Task: estimate the r²SCAN+rVV10 on r²SCAN geometries result for Na_i in amorphous AlN (E_F halfway between the valence and conduction band edges) (remark: not checked against measurements; a learned potential made the glass).
Answer: lowest-energy charge state 1 e

Q: What does r²SCAN on r²SCAN+rVV10 geometries give for the 180° domain boundary on (101̄0) in wurtzite Ga₀.₉₁₇B₀.₀₈₃N (IDB* boundary (zigzag), random-alloy model with 216 sites, one configuration only) (remark: not checked against measurements)?
A: The σ_DW is 320 mJ/m² and the mean barrier for sideways motion of the flat domain wall by one step is 542 mJ/m².

Task: estimate the rev-vdW-DF2 result for the reaction COOH* → CO2* + H* on Al/Sc-terminated Al3Sc(111) (remark: not checked against measurements).
Answer: Δ_rE for separately adsorbed species -0.86 eV

Q: What does transition-state theory on rev-vdW-DF2//r²SCAN+rVV10 give for the reaction HfCp2Cl2 → Hf(C5H5)2Cl* + Cl* (HfCp2Cl2 = dichlorobis(cyclopentadienyl)hafnium) at a full inhibitor layer of acetylacetone (enol) (bound by Hacac → C5H7O2* + ½ H2; 2.7 per nm²), less one molecule per cell, on bare (111) face of copper (in-plane cell area 1.48 nm², pressure of the gas 10 Pa) (remark: not checked against measurements; a lower path may exist; the inhibitors move aside, over an unknown barrier; with estimated vibrations)?
A: The activation energy for reaction out of the adsorbed state from the Arrhenius equation at 250 °C is 0.73 eV, the log10 of the forward rate constant from the adsorbed state (s⁻¹) at 250 °C is 5.5, the log10 of the rate constant of the reverse reaction in s⁻¹ at 250 °C is 11.8 and the log10 of the forward turnover frequency in s⁻¹ at 250 °C, neglecting the reverse reaction is -1.1.

Q: What does PBE0-D3(BJ) on r²SCAN+rVV10 geometries give for one He atom in FSG dielectric (SiOF) with [F] = 7 at.% (Si₃₆F₈O₆₈) (most stable location in one simulation box, center-to-nearest-atom distance in undisturbed glass: 2.91 Å, shortest contact: He···O 2.92 Å) (remark: not checked against measurements; the glass is a bond-switching model)?
A: The ΔE_sol (free gas → dissolved state, negative if exothermic) is -0.04 eV.

Task: estimate the optB88-vdW//rev-vdW-DF2 result for N2 adsorbed on Ru/Si-terminated CsCl-type RuSi(110) (remark: the same calculation in rev-vdW-DF2 missed its lab check).
Answer: E_ads (negative if bound) -0.53 eV and E_form using NH₃ gas and H₂ gas as references 1.02 eV

Task: estimate the DD-r²SCAN result for Ti on the Hf site (Ti_Hf) in ferroelectric orthorhombic HfO₂ (most favourable atomic arrangement for each defect charge) (remark: the supercell may bias an open shell's anisotropy; not checked against measurements).
Answer: algebraically smallest eigenvalue of P_ij, the elastic dipole tensor, in the -2 charge state with E_F at the valence-band edge (positive if the crystal expands) 1.8 eV, middle eigenvalue of the elastic dipole tensor, charge state -2, E_F at the valence band maximum (positive for lattice expansion) 8.4 eV and P_max(q = -2, E_F = E_VBM), largest eigenvalue of the elastic dipole tensor (positive = expansion) 10.3 eV

Q: What does HISS give for Mn on the Hf site (Mn_Hf) in hafnium zirconium oxide HfZrO₄ [#7] (net magnetization 3 μB (q = 0), 4 μB (q = -1)) (remark: from an extrapolated curve; such barriers missed their lab check, and real ones can be far lower)?
A: The ΔE_b for electron capture, q = 0 (classical, from potential energy curves along the configuration coordinate) is 1.34 eV.

Q: What does CCSD(T)//ωB97X-D3(BJ) give for the gas-phase dissociative electron attachment e⁻ + RuOCl → RuCl + O⁻ (remark: not checked against measurements; some of this molecule's thresholds have a large triples correction; a ground state's spin is unsure)?
A: The E_th (thermochemical, 0 K) is 3.42 eV.

Q: What does r²SCAN give for the molybdenum silicide MoSi₂ [#139] (C11b-type, [100] tensile loading, transverse and shear stresses relaxed)?
A: The spacing of the Si-Si neighbours stretched most by the load at 0% strain in tension is 2.628 Å, the spacing of the Si-Si neighbours stretched most by the load at 1% strain in tension is 2.635 Å, the spacing of the Si-Si neighbours stretched most by the load at 2.5% strain in tension is 2.646 Å, the spacing of the Si-Si neighbours stretched most by the load at 5% strain in tension is 2.666 Å, the spacing of the Si-Si neighbours stretched most by the load at 7.5% strain in tension is 2.686 Å and the spacing of the Si-Si neighbours stretched most by the load at 10% strain in tension is 2.708 Å.

Task: estimate the rev-vdW-DF2 result for a (1 1 1)-oriented surface of hafnium silicide HfSi [#62] (outer planes as cut: Hf/Si/Hf/Si at depths of 0.0/0.3/0.4/1.1 Å, axes: 6.9 × 3.8 × 5.2 Å) (remark: not checked against measurements).
Answer: workfunction 3.8 eV

Q: What does a mean-field microkinetic model on optB88-vdW//rev-vdW-DF2 (worse than guessing on published processes) give for the CoSi film grown by thermal ALD from sequential Co(CO)₃(NO) and SiH₄ exposures, in that order, on Co/Si-terminated CoSi(100) (doses: 10 Pa for 2 s then 100 Pa for 10 s, with 5 s purges) (remark: this model missed its lab check; growth from the precursor alone may be false; the model has no sink for the precursor's carbon, so any that stays limits growth; saturation is unsure, as dense layers rebuild the surface; self-limited growth, off the film's composition, with solid SiO2 favoured; the precursor alone deposits more if its residues can form a compound; growth that counts as self-limited may still rise with the dose)?
A: The net areal density of Co atoms added per cycle at 300 °C is 1.6 atoms/nm², the net areal density of Si atoms added per cycle at 300 °C is 3.1 atoms/nm², the net areal density of Co atoms added per cycle at 400 °C is 2.9 atoms/nm² and the net areal density of Si atoms added per cycle at 400 °C is 5.7 atoms/nm².